First-principles data

When the reaction CHCO* → CHC* + O* on Ru(10-15) is calculated with optB88-vdW//rev-vdW-DF2 (remark: not checked against measurements), the reaction energy (each species adsorbed separately) is -1.24 eV.
We ran r2SCAN+rVV10//rev-vdW-DF2 on BBB* → B2* + B* on Mo(321) (remark: not checked against measurements) and found that its reaction energy (each species adsorbed separately) is 0.54 eV.
We ran r2SCAN+rVV10//rev-vdW-DF2 on the reaction AlH(iPr-amd)* → AlH* + iPr-amd* on Cu(111) (iPr-amd: N,N'-diisopropylacetamidinate) (remark: this method puts whole depositions too far uphill) and found that its reaction energy (each species adsorbed separately) is 1.47 eV.
When the reaction CoCp(CO)2 → Co(C5H5)(CO)* + CO* (dissociative adsorption) on clean Ir(111) (1.02 nm² cell) is calculated with rev-vdW-DF2//r2SCAN+rVV10 (remark: not checked against measurements; its electronic state is in doubt; other bonds change too), the reaction energy (from the separated reactants to the product) is -3.65 eV.
When the reaction O-H* + CoCp2 → O-Co(C5H5)* + CpH (CoCp2 = bis(cyclopentadienyl)cobalt) at a full inhibitor layer of bis(dimethylamino)dimethylsilane (bound by SiMe2(NMe2)2 + H* → SiC4H12N* + C2H7N; 0.7 per nm²) on methylated a-SiO<sub>2</sub> (SiOCH model) with 2.8 Si-CH<sub>3</sub> and 1.4 OH per nm² (1.45 nm² cell) is calculated with optB88-vdW//r2SCAN+rVV10 (remark: not checked against measurements; one patch of a glass that a learned potential made; the slab may have a lower form), the reaction energy (from the separated reactants to the adsorbed products) is -0.11 eV and the reaction energy (from the separated reactants to the separated products) is 1.23 eV.
When the reaction Hf(CH3)2* → Hf(CH2)(CH3)* + H* on Hf/N-terminated HfN(100) is calculated with RPBE//rev-vdW-DF2 (remark: this method puts whole depositions too far uphill; the program warned about an electronic state), the reaction energy (each species adsorbed separately) is -0.03 eV.
We ran optB88-vdW//rev-vdW-DF2 on the dissociation of Al(N(CH<sub>3</sub>)<sub>2</sub>)I2* into Al(N(CH<sub>3</sub>)<sub>2</sub>)I* and I* on Al-terminated Al<sub>3</sub>Ti(110) (remark: this method puts whole depositions too far uphill) and found that its reaction energy (each species adsorbed separately) is 0.04 eV.
When the reaction SiH3* → SiH2* + H* (decomposition of an adsorbed fragment; the group's H moves to a surface Si atom that is three or more bonds from its site, and its Si atom bonds to a surface Ge atom that is two bonds from its site) at the two atoms of one dimer (Si-SiH3 and Si-H) on otherwise clean Si0.5Ge0.5(001)-2×1, strained to the lattice of Si (−2.0%) (2.36 nm² cell) is calculated with r2SCAN+rVV10 (remark: not checked against measurements; a state with two lone dangling bonds may have a lower, spin-polarized form; one random arrangement of the alloy; the reference surface relaxed to a lower form), the reaction energy is -0.27 eV.
We ran RPBE//rev-vdW-DF2 on MoO<sub>2</sub>(HCl)(NH<sub>2</sub>)Cl* → MoO<sub>2</sub>(NH<sub>2</sub>)Cl* + HCl* on the Mo/N-terminated β-Mo<sub>2</sub>N(001) surface (remark: this method puts whole depositions too far uphill) and found that its reaction energy (each species adsorbed separately) is 0.03 eV.
We ran r2SCAN+rVV10//rev-vdW-DF2 on surface decomposition of COOH* to CO<sub>2</sub>* + H* on the Al termination of Al<sub>3</sub>Ta(110) (remark: not checked against measurements) and found that its reaction energy (each species adsorbed separately) is -0.08 eV.
When the fragmentation of surface-bound SiHN(C(CH<sub>3</sub>)(NCH(CH<sub>3</sub>)<sub>2</sub>))(CH(CH<sub>3</sub>)<sub>2</sub>) into surface-bound SiN(C(CH<sub>3</sub>)(NCH(CH<sub>3</sub>)<sub>2</sub>))(CH(CH<sub>3</sub>)<sub>2</sub>) and one H adatom on silicon-terminated NiSi<sub>2</sub>(111) is calculated with RPBE//rev-vdW-DF2 (remark: not checked against measurements), the reaction energy (each species adsorbed separately) is -0.23 eV.
When Mo–F bond scission of MoF* to Mo* + F* over the Si termination of Mo<sub>3</sub>Si(110) is calculated with r2SCAN+rVV10//rev-vdW-DF2 (remark: this method puts whole depositions too far uphill), the reaction energy (each species adsorbed separately) is 0.50 eV.
When the reaction Al-O + HF → Al-F + H-O of one molecule with one Al-O bond in HfAl<sub>2</sub>O<sub>5</sub> in the amorphous state (at one 1.8 Å bond picked for a low transition state, with the attacked Al bonded to 4 O, and the leaving O to 3 Al at angles of 120° and 131° to the bond) is calculated with r2SCAN on r2SCAN+rVV10 geometries (remark: the same calculation in r2SCAN+rVV10 missed its lab check on reaction energies; a learned potential made the glass; other bonds change too; the search is unsure in glasses with a metal; the molecule falls apart with no barrier; includes a lasting rearrangement of the glass), the reaction energy (from the free gas and the empty glass, negative if favourable) is -1.29 eV.
We ran optB88-vdW//r2SCAN+rVV10 on the reaction O-H* + HfI4 → O-HfI3* + HI at a full inhibitor layer of bis(dimethylamino)dimethylsilane (bound by SiMe2(NMe2)2 + H* → SiC4H12N* + C2H7N; 1.7 per nm²), less one molecule per cell, on amorphous HfO<sub>2</sub> surface bearing 6.7 OH groups per nm² (1.19 nm² cell) (remark: not checked against measurements; one patch of a glass that a learned potential made; other bonds change too) and found that its reaction energy (from the separated reactants to the adsorbed products) is -2.14 eV and its reaction energy (from the separated reactants to the separated products) is -1.54 eV.
We ran r2SCAN+rVV10 on the reaction Si-O + H2 → Si-H + H-O of one molecule with one Si-O bond in Si<sub>2</sub>N<sub>2</sub>O in the amorphous state (at one 1.6 Å bond picked as typical, with the attacked Si bonded to 3 O and 1 N, and the leaving O to 2 Si at an angle of 145° to the bond) (remark: this method missed its lab check on reaction energies; a learned potential made the glass; the attacked bond doesn't fully break) and found that its reaction energy (from the free gas and the empty glass, negative if favourable) is 2.22 eV.
We ran optB88-vdW//rev-vdW-DF2 on SiH<sub>3</sub>Br* → SiH<sub>2</sub>Br* + H* on W(110) (remark: not checked against measurements) and found that its reaction energy (each species adsorbed separately) is -0.40 eV.
When the reaction [C4H9S]* + WCl5 → Cl* + [C4H9S]WCl4 at a full inhibitor layer of butanethiol (bound by BuSH → C4H9S* + ½ H2; 5.6 per nm²) on clean TiN(100) surface (1.78 nm² cell) is calculated with r2SCAN+rVV10 (remark: not checked against measurements; other bonds change too; the reference layer relaxed to a lower form), the reaction energy (from the separated reactants to the separated products) is 0.66 eV.
We ran rev-vdW-DF2//r2SCAN+rVV10 on the etch step (*Si)2SiBr2 + H(g) → (*Si)SiHBr2 + *Si• (H• breaking the Si-Si back bond; once the site has reacted with 1 Br2) on (2×1)-reconstructed Si(100) carrying one Br on every dimer atom (1.18 nm² cell) (remark: not checked against measurements; includes the strain of a crowded layer; one ligand starts as a bridge to another atom; other bonds change too) and found that its reaction energy (from the separated reactants to the product) is -1.98 eV.